Simulation summary

gas-phase dissociative ionization e⁻ + HfCpH2 → HfH2 + Cp⁺ + 2 e⁻ by r2SCAN-D4//ωB97X-D3(BJ) (remark: not checked against measurements) => thermodynamic energy threshold E_thr at 0 K 12.91 eV
polar dissociation of an isolated (COF)2 molecule to CFCFO⁺ and O⁻ by electron impact, parent molecule: oxalyl fluoride by PBE0-D3(BJ)//ωB97X-D3(BJ) (remark: not checked against measurements) => thermodynamic energy threshold E_thr at 0 K 16.56 eV
gas-phase DEA channel RuO(OH) + e⁻ → RuO⁻ + OH by CCSD(T)//ωB97X-D3(BJ) (remark: not checked against measurements; some of this molecule's thresholds have a large triples correction; a ground state's spin is unsure) => thermodynamic energy threshold E_thr at 0 K 2.52 eV
Br-loss channel forming TaClBr⁻ in DEA to gaseous TaClBr2 by PBE0-D3(BJ)//ωB97X-D3(BJ) (remark: not checked against measurements; a ground state's spin is unsure) => thermodynamic energy threshold E_thr at 0 K 2.70 eV
polar dissociation of an isolated AlOCl2 molecule to AlCl2⁺ and O⁻ by electron impact by ωB97M-V//ωB97X-D3(BJ) (remark: not checked against measurements) => thermodynamic energy threshold E_thr at 0 K 10.91 eV
gas-phase DI channel e⁻ + SiHFClBr → 2e⁻ + SiFClBr⁺ + H by PBE0-D3(BJ)//ωB97X-D3(BJ) (remark: not checked against measurements) => thermodynamic energy threshold E_thr at 0 K 11.86 eV
the gas-phase ion-pair formation e⁻ + Ta(NtBu)(OH) → Ta(NtBu)⁺ + OH⁻ + e⁻ by PBE0-D3(BJ)//ωB97X-D3(BJ) (remark: not checked against measurements; a ground state's spin is unsure) => thermodynamic energy threshold E_thr at 0 K 10.27 eV
neutral loss of NH2 on electron ionization of gaseous ZnF(NH2) (products: ZnF⁺ + NH2 + 2 e⁻) by ωB97M-V//ωB97X-D3(BJ) (remark: not checked against measurements) => thermodynamic energy threshold E_thr at 0 K 12.91 eV